[r²SCAN+rVV10] α-cristobalite SiO2(101) surface with 4.9 single silanol groups per nm², band of the antisymmetric Si-O stretch of O bonded to two Si (one mode per cell) at the reacting site before the step O-SiMe3* + InMe3 → O-InMe2* + SiMe4 (earlier: SiMe3(NMe2) binds at O-H and loses NMe2 as HNMe2), 1.6 nm² cell: mean length of the stretching bonds = 1.626 Å, Cartesian force constant between the bond's two atoms (along the bond) = 25.6 eV/Å²